{"compound": "C4H7BrINTe2", "space_group": "Cc", "method": "PBE0-1/3", "calculated E_g^dir [eV]": 4.052}